Simulation summary

amorphous Ge–Si–O (16.7 at.% Ge, 16.7 at.% Si and 66.7 at.% O) by r²SCAN with HSE06's shift (remark: a learned potential made the glass) → theoretical Tauc band gap 5.573 eV, optical constant n at 633 nm 1.536
amorphous Ge33S47Se20 by r²SCAN with HSE06's shift (remark: a learned potential made the glass; this method failed a lab check: Tauc gap, between like materials) → theoretical Tauc band gap 2.090 eV
amorphous Hf–Y–Zr–O (14.9 at.% Hf, 13.5 at.% Y, 7.1 at.% Zr and 64.4 at.% O) by r²SCAN with HSE06's shift (remark: a learned potential made the glass) → theoretical Tauc band gap 5.410 eV, optical constant n at 633 nm 2.085
amorphous GeSbTeSe (atomic ratio Ge:Sb:Te:Se = 23:39:23:15) by r²SCAN with HSE06's shift (remark: a learned potential made the glass; this method failed a lab check: Tauc gap, between like materials) → theoretical Tauc band gap 0.483 eV
amorphous Ta–W–O (23.5 at.% Ta, 4.5 at.% W and 72.1 at.% O) by r²SCAN with HSE06's shift (remark: a learned potential made the glass) → theoretical Tauc band gap 4.229 eV, optical constant n at 633 nm 2.063
amorphous SbTeSeS (atomic ratio Sb:Te:Se:S = 53:6:30:11) by r²SCAN with HSE06's shift (remark: a learned potential made the glass; this method failed a lab check: Tauc gap, between like materials) → theoretical Tauc band gap 0.693 eV
amorphous Ge35Se35Te30 by r²SCAN with HSE06's shift (remark: a learned potential made the glass; this method failed a lab check: Tauc gap, between like materials) → theoretical Tauc band gap 0.828 eV
amorphous Hf–Ge–Ta–Si–O (25.3 at.% Hf, 3 at.% Ge, 3 at.% Ta, 1.6 at.% Si and 67.2 at.% O) by r²SCAN with HSE06's shift (remark: a learned potential made the glass) → theoretical Tauc band gap 5.164 eV, optical constant n at 633 nm 2.049
amorphous GeAsTeSe (atomic ratio Ge:As:Te:Se = 22:19:28:31) by r²SCAN with HSE06's shift (remark: a learned potential made the glass; this method failed a lab check: Tauc gap, between like materials) → theoretical Tauc band gap 1.027 eV
amorphous GeSiTe (atomic ratio Ge:Si:Te = 27:37:36) by r²SCAN with HSE06's shift (remark: a learned potential made the glass; this method failed a lab check: Tauc gap, between like materials) → theoretical Tauc band gap 0.782 eV
amorphous Si89Al11 oxynitride with 85% N by r²SCAN with HSE06's shift (remark: a learned potential made the glass) → theoretical Tauc band gap 4.454 eV, optical constant n at 633 nm 1.976
amorphous Ta62Hf38 oxide by r²SCAN with HSE06's shift (remark: a learned potential made the glass) → theoretical Tauc band gap 4.732 eV, optical constant n at 633 nm 2.083
amorphous Al–Si–B–O–N (32.9 at.% Al, 5.1 at.% Si, 4.7 at.% B, 38.4 at.% O and 18.9 at.% N) by r²SCAN with HSE06's shift (remark: a learned potential made the glass) → theoretical Tauc band gap 4.724 eV, optical constant n at 633 nm 1.794
amorphous GeSeS (atomic ratio Ge:Se:S = 26:40:34) by r²SCAN with HSE06's shift (remark: a learned potential made the glass; this method failed a lab check: Tauc gap, between like materials) → theoretical Tauc band gap 1.972 eV
amorphous Si–Al–B–Ti–O (15.8 at.% Si, 8.2 at.% Al, 6.8 at.% B, 5 at.% Ti and 64.2 at.% O) by r²SCAN with HSE06's shift (remark: a learned potential made the glass) → theoretical Tauc band gap 4.908 eV, optical constant n at 633 nm 1.597
amorphous La80Si20 oxynitride with 32% N by r²SCAN with HSE06's shift (remark: a learned potential made the glass) → theoretical Tauc band gap 3.279 eV, optical constant n at 633 nm 2.223